DFT results

With ωB97X-D3(BJ), we obtain for gaseous MoH2 (name: molybdenum dihydride) a harmonic vibrational frequency of mode 1 of 3 (ascending order) of 587 cm^-1, a harmonic vibrational frequency of mode 2 of 3 (ascending order) of 1824 cm^-1 and a harmonic vibrational frequency of mode 3 of 3 (ascending order) of 1847 cm^-1.
Calculations on the reaction SiCl3OH* → SiCl2OH* + Cl* on Si-terminated Mo3Si(110) with RPBE//rev-vdW-DF2 (remark: not checked against measurements) yield an energy change of the surface reaction, each species adsorbed on its own of -0.66 eV.
With DFT (PBEsol), we obtain for LuRu in Pm-3m, No. 221 (remark: not checked against measurements) a Sharvin conductance per unit area through the (001) plane of 1.07 ×10¹⁵ S/m², a Sharvin conductance per unit area through the (110) plane of 1.17 ×10¹⁵ S/m², a Sharvin conductance per unit area through the (111) plane of 1.18 ×10¹⁵ S/m² and an orientation-averaged ballistic conductance per unit area of 1.15 ×10¹⁵ S/m².
Calculations on gaseous LiMe (name: methyllithium) with binary-encounter-Bethe (BEB) theory on Hartree-Fock orbitals with an ωB97M-V threshold (remark: not checked against measurements) yield an electron-impact total ionization cross section (TICS) at 50 eV of 6.29 Å², an electron-impact total ionization cross section (TICS) at 70 eV of 6.20 Å², an electron-impact total ionization cross section (TICS) at 100 eV of 5.71 Å², an electron-impact total ionization cross section (TICS) at 200 eV of 4.22 Å², an electron-impact total ionization cross section (TICS) at 500 eV of 2.35 Å² and an electron-impact total ionization cross section (TICS) at 1000 eV of 1.40 Å².
Calculations on the reaction O-H* + HfI4 → O-HfI3* + HI at a full inhibitor layer of butylphosphonic acid (bound by BuPO3H2 + OH* → PC4H10O3* + H2O; 3.3 per nm²), less one molecule per cell, on amorphous HfO2 surface bearing 6.7 OH groups per nm² (1.19 nm² cell) with ωB97M-V//r2SCAN+rVV10 (remark: not checked against measurements; from a constrained structure, not a true saddle; one patch of a glass that a learned potential made; the products lie above the transition state) yield an E_TS relative to the separated reactants of -0.79 eV and a ΔE_TS, inhibited minus uninhibited surface, each at its best site of 1.47 eV.
With HSE06 (partly with r2SCAN force constants) + T-matrix and Boltzmann transport, we obtain for interstitial Ni in diamond-cubic Ge in Fd-3m (neutral) (remark: the same calculation in r2SCAN missed its lab check; rough, as an atom is too loosely held to be harmonic) a defect density threshold for 10% suppression of κ_ph at T = 300 K of 1.8e+19 per cm³ and a defect density threshold for 50% suppression of κ_ph at T = 300 K of 3.8e+20 per cm³.
Calculations on nickel at an interstitial site in B4C in Cm, No. 8 with HSE06 hybrid DFT (remark: a lower state may be missing; less sure for a partly filled d or f shell; the host's gap may be too narrow; this method missed its lab check) yield an ε(+1/0) − E_v of 1.21 eV and an E_c − ε(+1/0) of 2.59 eV.
Calculations on monoclinic Hf0.5Zr0.5O2, space group P21/c, doped with gallium (6.25% of cation sites) and containing 1.56% compensating oxygen vacancies (clamped to the polar phase's (001) plane at -1% biaxial strain, in its own lowest orientation, one quasi-random Hf15Zr15Ga2O63 cell) with r2SCAN+rVV10 yield a volume per cation of 33.89 Å3 and an in-plane film stress, averaged over the two in-plane directions (tensile > 0) of -4.2 GPa.